DFT results

compound & symmetry & expt. & functional & result \\
\hline
SrZnO$_2$ & Pnma, No. 62 & - & DFT-r2SCAN & mean linear thermal expansion coefficient at room temperature within the full quasi-harmonic approximation (r2SCAN) 12.1 10⁻⁶/K; proportion of the expansion from positive-γ modes canceled by negative-γ modes at room temperature in r²SCAN 3 %; r²SCAN thermal expansion mismatch with 17 × 10⁻⁶/K (average linear coefficient at room temperature) 5.5 10⁻⁶/K \\
Be2C & Fm-3m & linear thermal expansion coefficient 10.1 10⁻⁶/K (ceramic, 298 to 872 K, 2 to 12 wt% impurities or additives, over 90% dense) & r2SCAN, fully quasi-harmonic & mean linear thermal expansion coefficient at room temperature within the full quasi-harmonic approximation (r2SCAN) 7.4 10⁻⁶/K \\
Y3Au3Sb4 & I-43d & - & DFT-r2SCAN & mean linear thermal expansion coefficient at room temperature within the full quasi-harmonic approximation (r2SCAN) 14.5 10⁻⁶/K; proportion of the expansion from positive-γ modes canceled by negative-γ modes at room temperature in r²SCAN 0.0 % \\
Mg$_3$Rh$_4$As & Im$\bar{3}$m, No. 229 & - & DFT-r2SCAN & mean linear thermal expansion coefficient at room temperature within the full quasi-harmonic approximation (r2SCAN) 14.6 10⁻⁶/K; proportion of the expansion from positive-γ modes canceled by negative-γ modes at room temperature in r²SCAN 0.0 % \\
B3 BeS & - & - & DFT-r2SCAN & mean linear thermal expansion coefficient at room temperature within the full quasi-harmonic approximation (r2SCAN) 6.8 10⁻⁶/K; proportion of the expansion from positive-γ modes canceled by negative-γ modes at room temperature in r²SCAN 0.0 % \\
TiW$_3$ & Fm$\bar{3}$m, No. 225 & - & r2SCAN, fully quasi-harmonic & mean linear thermal expansion coefficient at room temperature within the full quasi-harmonic approximation (r2SCAN) 5.4 10⁻⁶/K \\
fergusonite-type NdTaO$_4$ & - & linear thermal expansion coefficient 9.87 10⁻⁶/K (fergusonite, dilatometry) & DFT-r2SCAN & mean linear thermal expansion coefficient at room temperature within the full quasi-harmonic approximation (r2SCAN) 9.5 10⁻⁶/K; absolute ratio of negative- to positive-Grüneisen mode contributions to thermal expansion at room temperature, calculated with r²SCAN 0.0 % \\
LiCuIn2S4 & I-4 & - & r2SCAN, fully quasi-harmonic & mean linear thermal expansion coefficient at room temperature within the full quasi-harmonic approximation (r2SCAN) 9.5 10⁻⁶/K \\
Nd3Gd(BO3)4 & Pm & - & DFT-r2SCAN & mean linear thermal expansion coefficient at room temperature within the full quasi-harmonic approximation (r2SCAN) 14.4 10⁻⁶/K; absolute ratio of negative- to positive-Grüneisen mode contributions to thermal expansion at room temperature, calculated with r²SCAN 0.0 % \\
InSn$_7$ & P$\bar{4}$3m, No. 215 & - & DFT-r2SCAN & mean linear thermal expansion coefficient at room temperature within the full quasi-harmonic approximation (r2SCAN) 6.8 10⁻⁶/K; proportion of the expansion from positive-γ modes canceled by negative-γ modes at room temperature in r²SCAN 30 % \\